Simulation summary

[r²SCAN+rVV10] amorphous InGaZnO4 with 6.9 OH per nm², reaction O-H* + Sn(iPr)(NMe2)3 → O-Sn(iPr)(NMe2)2* + HNMe2 (first ligand exchange), 1.16 nm² cell (remark: one patch of a glass that a learned potential made): Hirshfeld charge of the reacting H atom (at the transition state) = 0.07 e, Hirshfeld charge of the reacting Sn atom (at the transition state) = 0.63 e, Hirshfeld charge of the reacting N atom (at the transition state) = -0.15 e, highest occupied level of the slab (after the step, with any gaseous product gone, relative to vacuum) = -4.97 eV, lowest unoccupied level of the slab (after the step, with any gaseous product gone, relative to vacuum) = -3.12 eV